VASP (PBE, k-mesh) gives neutral OV in zinc-blende SiC at a lattice strain of (−1, −1, −1)% a zero-phonon line of 1.154 eV and an electron–phonon coupling strength (Huang–Rhys factor S) of 1.46.